Simulation summary

* ScAu6Si2 (space group P4/mmm): r²SCAN volume-normalized absorption cross section of a small nanosphere in water (400–700 nm) 17 μm²/μm³, volume-normalized absorption cross section of a small nanosphere in water (700–1350 nm) 5.0 μm²/μm³
* TiMnNi2Ir2Al2 (space group P-4m2): r²SCAN volume-normalized absorption cross section of a small nanosphere in water (400–700 nm) 12 μm²/μm³, volume-normalized absorption cross section of a small nanosphere in water (700–1350 nm) 4.1 μm²/μm³
* Y3BBi (space group Pm-3m): r2SCAN+rVV10 volume-normalized absorption cross section of a small nanosphere in water (400–700 nm) 14 μm²/μm³, volume-normalized absorption cross section of a small nanosphere in water (700–1350 nm) 5.8 μm²/μm³
* Ba2CaIn3Sn4 (space group P-4m2): r²SCAN volume-normalized absorption cross section of a small nanosphere in water (400–700 nm) 16 μm²/μm³, volume-normalized absorption cross section of a small nanosphere in water (700–1350 nm) 6.4 μm²/μm³
* Sr3ScTi2O9 (space group P-3m1): r²SCAN volume-normalized absorption cross section of a small nanosphere in water (400–700 nm) 0.24 μm²/μm³, volume-normalized absorption cross section of a small nanosphere in water (700–1350 nm) 1.9 μm²/μm³
* La2Zn15In2 (space group R-3m): r²SCAN volume-normalized absorption cross section of a small nanosphere in water (400–700 nm) 8.6 μm²/μm³, volume-normalized absorption cross section of a small nanosphere in water (700–1350 nm) 2.9 μm²/μm³
* MnNiZnGa (space group F-43m): r²SCAN volume-normalized absorption cross section of a small nanosphere in water (400–700 nm) 16 μm²/μm³, volume-normalized absorption cross section of a small nanosphere in water (700–1350 nm) 9.8 μm²/μm³
* SrPtGe (space group P213): r²SCAN volume-normalized absorption cross section of a small nanosphere in water (400–700 nm) 18 μm²/μm³, volume-normalized absorption cross section of a small nanosphere in water (700–1350 nm) 6.2 μm²/μm³
* La2NiZnC (space group P4/mmm): r²SCAN volume-normalized absorption cross section of a small nanosphere in water (400–700 nm) 24 μm²/μm³, volume-normalized absorption cross section of a small nanosphere in water (700–1350 nm) 6.8 μm²/μm³
* Sr2MgCu4Zn3 (space group P-4m2): r²SCAN volume-normalized absorption cross section of a small nanosphere in water (400–700 nm) 29 μm²/μm³, volume-normalized absorption cross section of a small nanosphere in water (700–1350 nm) 3.0 μm²/μm³
* YScZn3 (space group C2/m): r²SCAN volume-normalized absorption cross section of a small nanosphere in water (400–700 nm) 20 μm²/μm³, volume-normalized absorption cross section of a small nanosphere in water (700–1350 nm) 3.9 μm²/μm³
* TaNiIr (space group C2/m): r²SCAN volume-normalized absorption cross section of a small nanosphere in water (400–700 nm) 9.5 μm²/μm³, volume-normalized absorption cross section of a small nanosphere in water (700–1350 nm) 4.0 μm²/μm³